Calculated properties

a free-standing (010) film of 6 cation layers cut from monoclinic (P21/c) HfO2, with 2 H2O taken up on each face per 26 Å² cell by one-shot HSE06 on r2SCAN+rVV10 orbitals and geometries (remark: this method missed its lab check; sensitive to the arrangement of H; the k-mesh can miss a band edge) -> ionization energy (IE) from the bulk VBM to the mean vacuum level of the two faces 6.69 eV
gaseous [Mg(OEt)2]2 by PBE0-D3(BJ) -> dipole moment 0.32 D, E_HOMO -6.63 eV, calculated HOMO/LUMO gap, ΔE_H-L 5.82 eV, zero-point energy (ZPE) 739.9 kJ/mol, S°_298 655 J/(mol K), harmonic wavenumber of the strongest infrared band 1273 1/cm
bare (111) face of Pt, one impact of a neutral 6.8 eV Xe atom, 30° off-normal incidence, aimed along a line 1.27 Å from one top-layer Pt atom and 1.59 Å from another, substrate temperature 0 K, depths relative to the highest substrate atom, negative above it by r2SCAN molecular dynamics (remark: one trajectory, not a mean) -> projectile depth in the 120.9 fs snapshot -1.70 Å, projectile depth in the 156.9 fs snapshot -1.96 Å, projectile depth in the 192.9 fs snapshot -2.43 Å, projectile depth in the 228.9 fs snapshot -2.95 Å, projectile depth in the 300.9 fs snapshot -3.99 Å, projectile depth in the 336.9 fs snapshot -4.50 Å
amorphous 1:1:4 indium-gallium-zinc oxide, O atom (bonded to 1 In and 3 Zn; 3.36 Å from the defect) at an O vacancy holding one H (charge -1; as H on metal; the missing O was bonded to 4 Zn; nearest metals Zn at 1.9 Å, Zn at 2.1 Å, Zn at 2.1 Å, Zn at 2.8 Å and Zn at 3.0 Å) by LAK on r2SCAN geometries (remark: such values missed their lab check; a learned potential made the glass; it may ionize in a larger cell; metals trap two of the electrons, and in HSE06 such forms are almost never as stable as charge +1) -> oxygen-17 quadrupolar coupling C_Q -2.96 MHz
Cu-decorated Σ7(321)/[1̄11] STGB in fcc-Rh, Rh-site substitution, solute areal density 3.7 nm⁻² by DFT (r2SCAN) -> shortest Cu-Rh contact 2.42 Å, Bader charge q_B of the Cu impurity 0.17 e, solute-induced expansion normal to the boundary (relative to the clean boundary) -0.11 Å
vapor-phase ligand metathesis of TiBr₄ with SiH₂Cl₂ giving TiBr₃Cl and SiH₂BrCl by PW6B95-D3(BJ)//ωB97X-D3(BJ) (remark: not checked against measurements) -> molar reaction enthalpy Δ_rH at T = 298 K 6.6 kJ/mol
cubic indium(III) oxide, germanium–nitrogen complex (Ge(In)–N(O)), charge +3, spin 1/2, on the In site with 6 O at a mean 2.19 Å, about C1 symmetry, nucleus: In with 5 O at 2.09 to 2.17 Å, 3.03 Å from the atom with the most spin by r2SCAN on HSE06 geometries -> ¹¹⁵In nuclear quadrupole coupling constant 310 MHz, local spin population from Voronoi analysis 0.004 electrons
amorphous 5:1:6 indium-gallium-zinc oxide, O atom (neighbours Zn at 1.95 Å (which has 4 O), Zn at 1.96 Å (4 O), Zn at 1.98 Å (4 O), In at 2.30 Å (5 O)), defect-free, melt-quenched sample 4, broadened by 1 eV, energy scale aligned to the experimental peak of ZnO by r2SCAN with half a core hole (remark: not checked against measurements; a learned potential made the glass) -> O K-edge XAS peak cross-section (1st of 2 peaks) 1.24 Mb, O K-edge XAS intensity at the top of peak 2 of 2 (as a cross section) 0.43 Mb
gaseous Pt(OAc)2, name: bis(acetato)platinum by binary-encounter-Bethe (BEB) theory on Hartree-Fock orbitals with an ωB97M-V threshold (remark: not checked against measurements; Hartree-Fock's electronic state may differ from DFT's) -> total electron-impact ionization cross section Q_ion(70 eV) 18.4 Å², total electron-impact ionization cross section Q_ion(100 eV) 18.8 Å², total electron-impact ionization cross section Q_ion(200 eV) 15.9 Å², total electron-impact ionization cross section Q_ion(500 eV) 9.87 Å², total electron-impact ionization cross section Q_ion(1000 eV) 6.12 Å²
freestanding (111)-oriented monoclinic ZrO₂ (P21/c) thin film with a thickness of 5 cation layers, NH-for-O exchange at a coverage of 2 per 49 Å² on each surface by r2SCAN+rVV10 (remark: not checked against measurements) -> average bond length d_avg of surface O coordinated to 3 metal atoms 2.17 Å, mean QTAIM charge of surface O with 3 nearest-neighbour cations -1.34 e, average bond length d_avg of surface O coordinated to 4 metal atoms 2.22 Å, mean QTAIM charge of surface O with 4 nearest-neighbour cations -1.34 e
Σ37 (743)[-111] symmetric tilt grain boundary in fcc Al by DFT (r2SCAN) -> radius of the largest interstitial hole, to the nearest nucleus 2.32 Å
Zn adatom on pristine freestanding monolayer h-BN, transition state for permeation through the layer by r2SCAN+rVV10 -> vertical distance from the sheet midplane 0.30 Å, electrons lost by Zn according to Bader charge analysis 1.12 e, Hirshfeld spin population of Zn, N↑ − N↓ 0.00 μB, total spin moment M_tot 0 μB, closest Zn–N distance 1.78 Å, ΔE_def(sheet) 12.01 eV
gas-phase reaction CH3C(CH2)NCH2 → CH2CNCH2 + CH3 by CCSD(T)//PBE0-D3(BJ) (remark: not checked against measurements) -> enthalpy change for the reaction at 298 K 371.9 kJ/mol
gaseous C5F10O, name: perfluoro(3-methyl-2-butanone) by B2GP-PLYP-D3(BJ)//ωB97X-D3(BJ) (remark: not checked against measurements) -> EA_v 0.74 eV, vertical detachment energy of the anion 2.27 eV
outward diffusion of C at the Si-terminated C54-TiSi2(111) surface, axes a < b < c, 1.5 C atoms/nm², from its most stable site up to 2.15 Å deep to that on the surface by r2SCAN+rVV10 + harmonic transition-state theory on rescaled rev-vdW-DF2 geometries and vibrations (remark: not checked against measurements; the clean surface is partly reconstructed; a host atom moved far off its site) -> log10 of the rate coefficient in 1/s at 200 °C 6.0, log10 of the rate coefficient in 1/s at 300 °C 7.2, log10 of the rate coefficient in 1/s at 400 °C 8.1
PF₃ neutral loss (Mo(CO)(PF₃)⁻ → Mo(CO)⁻, gas phase) by ωB97M-V//ωB97X-D3(BJ) (remark: not checked against measurements; a ground state's spin is unsure; spin-contaminated) -> E_diss at 0 K 1.94 eV
SiH₂N(CH₃)₂(a) → N(CH₃)₂(a) + SiH₂(a) at the Si-terminated CoSi₂(111) surface by harmonic transition-state theory on RPBE//rev-vdW-DF2 -> log10 of the rate constant of the forward reaction in s⁻¹ at 200 °C 5.7, log10 of the rate constant of the forward reaction in s⁻¹ at 300 °C 7.0, log10 of the rate constant of the forward reaction in s⁻¹ at 400 °C 8.0, log10 of the reverse rate coefficient in s⁻¹ per surface site at 300 °C, for unit coverages of the reacting species 9.6
initially bare Ge(100), with buckled dimers (p(2×2)), after adsorbing 3.1 N per nm², 1.28 nm² cell by HSE06//r2SCAN+rVV10 (remark: a rebuilt layer, which a real surface needn't reach; r2SCAN+rVV10 missed its lab check on level shifts) -> vacuum potential energy step change from the unmodified surface, relative to the deep-slab potential -0.06 eV
CO/Mo(321) by detailed balance with unit sticking on optB88-vdW//rev-vdW-DF2 (remark: the same calculation in rev-vdW-DF2 missed its lab check on binding energies) -> log10 k_des (s⁻¹) at 200 °C -6.1, log10 k_des (s⁻¹) at 300 °C -2.3, log10 k_des (s⁻¹) at 400 °C 0.4
the reaction CHCNC* → CHC* + CN* on Al/Ir-terminated IrAl(110) by rev-vdW-DF2 -> N-C separation at the saddle point for the dissociating bond 1.94 Å, magnitude of the imaginary frequency at the transition state in the rigid-slab approximation 365 1/cm, net Bader charge on the adsorbate in the activated complex -1.28 e, zero-point energy correction to the forward activation energy -0.05 eV
amorphous 1:3:6 indium-gallium-zinc oxide, O atom (neighbours Ga at 1.83 Å (which has 4 O), Zn at 1.99 Å (4 O), Zn at 2.08 Å (5 O), Ga at 2.21 Å (5 O)), defect-free, melt-quenched sample 2, broadened by 1 eV, energy scale aligned to the experimental peak of ZnO by r2SCAN with a full core hole (remark: such values missed their lab check; a learned potential made the glass) -> O K-edge XANES onset energy at σ = 0.25 Mb 532.55 eV, absorption-weighted mean photon energy ⟨E⟩ at the O K edge from 528 to 548 eV 538.51 eV, O K-edge XANES peak energy (peak 1 of 3) 534.9 eV, absorption peak position E_peak at the O K edge (peak 2 of 3) 541.0 eV, photon energy at the 3rd of 3 O K-edge absorption maxima 543.7 eV
OH adsorbed on Ni/Si-terminated NiSi(111), lateral cell area: 1.16 nm² by r2SCAN+rVV10//rev-vdW-DF2 (remark: not checked against measurements; the surface itself rearranges; lies above a mixture of thinner and denser layers in rev-vdW-DF2; may be far too high, as forms that rebuild the surface were set aside) -> ΔE_f per adsorbate at 13.0 nm^-2 vs. H₂O(g) and H₂(g), mean -0.95 eV
bare W(110) slab, tetrakis(dimethylamido)hafnium adsorbed on a full inhibitor layer of chlorotrimethylsilane (bound by SiMe3Cl → SiC3H9* + Cl*; 2.0 per nm²), slab cell with a surface area of 1.48 nm² by transition-state theory on optB88-vdW//r2SCAN+rVV10 (remark: not checked against measurements; the inhibitors move aside, over an unknown barrier; with estimated vibrations) -> activation energy of non-dissociative desorption at 250 °C (Arrhenius) 1.02 eV, log10[k_des,mol (s⁻¹)] at 150 °C 6.9, log10[k_des,mol (s⁻¹)] at 250 °C 9.2, log10[k_des,mol (s⁻¹)] at 350 °C 10.8
Ru(101̄0) with one Ru atom 0.7 Å below the surface replaced by Ga by BEEF-vdW on rescaled rev-vdW-DF2 geometries (remark: the same calculation in rev-vdW-DF2 missed its lab check on pure metals) -> substitutional impurity formation energy (μ_Ga set by gaseous GaH₃ minus 3/2 H₂, μ_Ru by bulk solid Ru) -2.57 eV, segregation energy E_seg with respect to the same type of site at a depth of 4.6 Å (negative if this site is favoured) -1.16 eV
gas-phase dissociation HfCpBr3 → HfBr3 + Cp by r2SCAN-D4//ωB97X-D3(BJ) (remark: not checked against measurements) -> bond strength (BDE, 0 K) 4.33 eV
gaseous Fe(CO)4(thf), thf: tetrahydrofuran by PBE0-D3(BJ) -> dipole moment 5.73 D, E_HOMO -6.24 eV, calculated HOMO/LUMO gap, ΔE_H-L 4.69 eV, zero-point energy (ZPE) 403.5 kJ/mol, S°_298 522 J/(mol K), harmonic wavenumber of the strongest infrared band 2059 1/cm
SiCl₂(CH₃)₂/Ir(111) by r2SCAN+rVV10//rev-vdW-DF2 (remark: the same calculation in rev-vdW-DF2 missed its lab check on binding energies) -> adsorption Gibbs free energy ΔG_ads(T, p) at T = 200 °C and p = 10 Pa, harmonic approximation 0.45 eV, adsorption Gibbs free energy ΔG_ads(T, p) at T = 300 °C and p = 10 Pa, harmonic approximation 0.69 eV, adsorption Gibbs free energy ΔG_ads(T, p) at T = 400 °C and p = 10 Pa, harmonic approximation 0.93 eV
AlB2-type titanium diboride, structure optimized with r2SCAN by DFT (PBEsol) -> a-axis ρ₀λ figure of merit in the constant-mean-free-path approximation 21.1 ×10⁻¹⁶ Ω m², resistivity–mean free path product for transport along c, constant-λ approximation 27.4 ×10⁻¹⁶ Ω m², resistivity × mean free path (constant MFP, based on direction-averaged conductivity) 22.8 ×10⁻¹⁶ Ω m²
otherwise H-covered GaN(0001), strained by +3.0% in its plane, reaction CH3* + H* → CH4(g) (recombinative desorption) at two neighbouring top atoms (Ga-CH3 and Ga-H), H on three top atoms in four, 1.11 nm² cell by r2SCAN+rVV10 (remark: not checked against measurements) -> reaction energy ΔE_r to the isolated products 2.14 eV, reaction energy ΔE before by-product desorption, products adsorbed 1.84 eV, energy needed to release the adsorbed product into the gas phase 0.31 eV
tetragonal (P42/nmc) ZrO2 with Ba on 3.12% of the cation sites and compensating vacancies on 1.56% of the O sites, clamped to the polar phase's (111) plane at +2% biaxial strain, in its own lowest orientation, one quasi-random Zr31BaO63 cell by HSE06 on r2SCAN+rVV10 geometries (remark: not checked against measurements; the tetragonal cell is distorted, and is tetragonal only on average) -> highest occupied level relative to that of the polar Pca2_1 film, aligned at the anions 0.18 eV, lowest unoccupied level relative to that of the polar Pca21 film, aligned at the anions 0.04 eV
the gas-phase dissociative electron attachment e⁻ + GeHF2Cl → GeHFCl⁻ + F by ωB97M-V//ωB97X-D3(BJ) (remark: not checked against measurements) -> thermodynamic threshold (T = 0 K) 2.46 eV
Ruddlesden-Popper Ca3Hf2O7, (001) film at +2% biaxial strain, space group Cmc21, the ideal Ruddlesden-Popper cell's axes a ≤ b by DFT-LDA (remark: not checked against measurements) -> average polar displacement of Hf along a 0.046 Å, b component of the average Hf polar displacement 0.046 Å, mean Hf polar displacement ⟨u_c⟩ 0.000 Å, ionic polarisation (point-charge model, formal valences) 15.2 μC cm⁻²